Cu2B2S3Se in Pc, #7, +1.5% uniaxial strain along [100] by HSE06 -> calculated electronic band gap 2.63 eV